Calculated properties

We ran r2SCAN meta-GGA on cubic In3Ag8Sm5 [Pm-3m, no. 221] and found that its mass density is 8.96 g/cc, its E_compound − E_competing phases is 92 meV atom⁻¹ and its density of states at the Fermi energy is 0.73 per eV per atom.